DFT-PBE run on trigonal Hg2ZnSTe2 (P3m1) finished: shear modulus (Hill average) = 7.35 GPa, Young's modulus (Hill average) = 20.74 GPa, elastic constant C11 = 45.98 GPa, elastic constant C12 = 37.84 GPa, elastic constant C13 = 27.66 GPa, elastic constant C33 = 76.35 GPa